Computed values

ordered Ge0.375Si0.625 [Pm, #6] by r2SCAN => volume per atom 21.1 Å3/atom
Ti2CN [P4/mmm, #123], (110) surface, t_film = 8.5 Å by LDA => work function φ 3.87 eV
Al2NP [P3m1, #156], (11-20) surface, t_film = 15.7 Å by HSE06 => electron affinity 4.07 eV
Sn3S2Se4 [R3, #146] by HSE06@PBE => computed direct band gap 1.727 eV